| formula | space group | functional | remark | result |
|---|---|---|---|---|
| BaSrCoF6 | No. 163 | r2SCAN+U | has imaginary modes | phonon ω_min (imaginary modes negative) -38 1/cm; max. phonon frequency 432 1/cm; highest LO phonon frequency at Γ 432 1/cm |
| Ba3CoO4 | No. 15 | r2SCAN+U | has imaginary modes | phonon ω_min (imaginary modes negative) -223 1/cm; max. phonon frequency 622 1/cm; highest LO phonon frequency at Γ 618 1/cm |
| LiMnTiF6 | No. 150 | r2SCAN+U | has imaginary modes | phonon ω_min (imaginary modes negative) -19 1/cm; max. phonon frequency 618 1/cm; highest LO phonon frequency at Γ 618 1/cm |
| Zn2GeF6 | No. 162 | r²SCAN | has imaginary modes | phonon ω_min (imaginary modes negative) -115 1/cm; max. phonon frequency 458 1/cm; highest LO phonon frequency at Γ 458 1/cm |
| GaVF3 | Pm-3m | r2SCAN+U | has imaginary modes | phonon ω_min (imaginary modes negative) -82 1/cm; max. phonon frequency 540 1/cm; highest LO phonon frequency at Γ 538 1/cm |
| Ag2HfF7 | No. 15 | r²SCAN | has imaginary modes | phonon ω_min (imaginary modes negative) -19 1/cm; max. phonon frequency 544 1/cm; highest LO phonon frequency at Γ 543 1/cm |
| Ba2FeHfO6 | No. 225 | r2SCAN+U | has imaginary modes | phonon ω_min (imaginary modes negative) -300 1/cm |
| NiSn2F6 | No. 15 | r2SCAN+U | has imaginary modes | phonon ω_min (imaginary modes negative) -48 1/cm; max. phonon frequency 518 1/cm; highest LO phonon frequency at Γ 513 1/cm |
| CaV(AsO4)2 | No. 12 | r2SCAN+U | has imaginary modes | phonon ω_min (imaginary modes negative) -58 1/cm; max. phonon frequency 952 1/cm; highest LO phonon frequency at Γ 951 1/cm |
| ScAl3C3 | P63/mmc | r²SCAN | has imaginary modes | phonon ω_min (imaginary modes negative) -88 1/cm; max. phonon frequency 856 1/cm; highest LO phonon frequency at Γ 856 1/cm |
| Sr5Cr5O14 | No. 166 | r2SCAN+U | has imaginary modes | phonon ω_min (imaginary modes negative) -109 1/cm |
| CuNbO3 | No. 62 | r²SCAN | has imaginary modes | phonon ω_min (imaginary modes negative) -100 1/cm; max. phonon frequency 800 1/cm |
| Sr3RhTi2O9 | No. 164 | r²SCAN | has imaginary modes | phonon ω_min (imaginary modes negative) -67 1/cm |
| KSc5S8 | C2/m | r²SCAN | has imaginary modes | phonon ω_min (imaginary modes negative) -46 1/cm; max. phonon frequency 408 1/cm; highest LO phonon frequency at Γ 408 1/cm |
| Lu5NiPb3 | No. 193 | r²SCAN | has imaginary modes | phonon ω_min (imaginary modes negative) -38 1/cm; max. phonon frequency 168 1/cm |
| ZnWO4 | No. 14 | r²SCAN | has imaginary modes | phonon ω_min (imaginary modes negative) -180 1/cm; max. phonon frequency 924 1/cm |
| CH5MnO4P | Pnma | r2SCAN+rVV10 | has imaginary modes | phonon ω_min (imaginary modes negative) -41 1/cm; max. phonon frequency 3640 1/cm; highest LO phonon frequency at Γ 3640 1/cm |
| Ba3Tb2O5Cl2 | I4/mmm | r²SCAN | has imaginary modes | phonon ω_min (imaginary modes negative) -102 1/cm; max. phonon frequency 721 1/cm; highest LO phonon frequency at Γ 721 1/cm |
| ScTiO3 | R-3 | r2SCAN+U | has imaginary modes | phonon ω_min (imaginary modes negative) -469 1/cm; max. phonon frequency 704 1/cm; highest LO phonon frequency at Γ 704 1/cm |
| pyrochroite Mn(OH)2 | No. 164 | r2SCAN+U+rVV10 | has imaginary modes | phonon ω_min (imaginary modes negative) -62 1/cm; max. phonon frequency 3784 1/cm |
| BaUSi2O8 | No. 63 | r²SCAN | has imaginary modes | phonon ω_min (imaginary modes negative) -85 1/cm; max. phonon frequency 1258 1/cm; highest LO phonon frequency at Γ 1258 1/cm |
| Hf3PN6 | Cmc21 | r²SCAN | has imaginary modes | phonon ω_min (imaginary modes negative) -185 1/cm; max. phonon frequency 981 1/cm |
| epsilon-NbN | - | r²SCAN | has imaginary modes | phonon ω_min (imaginary modes negative) -203 1/cm; max. phonon frequency 563 1/cm |
| AuSnIrSe3 | No. 63 | r²SCAN | has imaginary modes | phonon ω_min (imaginary modes negative) -14 1/cm; max. phonon frequency 248 1/cm |
| NaV2O5 | Pmmn | r2SCAN+U | has imaginary modes | phonon ω_min (imaginary modes negative) -501 1/cm; max. phonon frequency 1058 1/cm; highest LO phonon frequency at Γ 1056 1/cm |
| MnFe6Al5 | No. 65 | r²SCAN | has imaginary modes | phonon ω_min (imaginary modes negative) -37 1/cm; max. phonon frequency 393 1/cm |
| HoAl3C3 | No. 194 | r²SCAN | has imaginary modes | phonon ω_min (imaginary modes negative) -99 1/cm |
| ErAl3C3 | No. 194 | r²SCAN | has imaginary modes | phonon ω_min (imaginary modes negative) -95 1/cm |
| Mo3Te2Se4 | No. 187 | r2SCAN+rVV10 | has imaginary modes | phonon ω_min (imaginary modes negative) -9 1/cm; max. phonon frequency 347 1/cm |
| rutile TaO2 | No. 136 | r²SCAN | has imaginary modes | phonon ω_min (imaginary modes negative) -91 1/cm |
| K2AgTaS4 | Fddd | r2SCAN+rVV10 | has imaginary modes | phonon ω_min (imaginary modes negative) -25 1/cm; max. phonon frequency 436 1/cm |
| La2CuPtO6 | C2/m | r²SCAN | has imaginary modes | phonon ω_min (imaginary modes negative) -61 1/cm; max. phonon frequency 648 1/cm; highest LO phonon frequency at Γ 646 1/cm |